Formula & Space group & Case & Theory & Remark & Result \\
\hline
α-quartz silicon dioxide & P3$_{2}$21 & point defect Ir$_{\mathrm{Si}}$, charge 0, spin 3/2, about C1 symmetry, nucleus: O with 1 Si at 1.61 Å and 1 Ir at 1.84 Å, 1.84 Å from the atom with the most spin & r2SCAN on HSE06 geometries & in a test radical the isotropic part was over 25% off the all-electron value & isotropic hyperfine parameter a for ¹⁷O -14.7 MHz; anisotropic ¹⁷O hyperfine coupling constant b (A∥ = a + 2b) 7.36 MHz \\
monoclinic HfO2 & P21/c & La on Hf's site, charge +1, spin 1, about C1 symmetry, nucleus: O with 2 Hf at 2.04 to 2.22 Å, 1 O at 2.29 Å and 1 La at 2.34 Å, with the most spin, mean of 2 alike & hybrid DFT (HSE06) & a lower, rearranged state exists & isotropic hyperfine parameter a for ¹⁷O -30.2 MHz; anisotropic ¹⁷O hyperfine coupling constant b (A∥ = a + 2b) -40.5 MHz; ¹⁷O quadrupole coupling constant -8.59 MHz; EFG asymmetry parameter η 0.21; N↑ − N↓ in the atom's Voronoi cell 0.502 electrons; N$_{s}$↑ − N$_{s}$↓ in the atom's PAW sphere 0.011 electrons \\